Computed values

## Mg2CdHgSe4 [I-42m]
LAK results
hole eff. mass (directional harmonic avg.): 0.398 mₑ

## rhombohedral ordered K0.5Na0.5PbBr3 [R3]
BEEF-vdW results
formation energy per atom: -1.43 eV/atom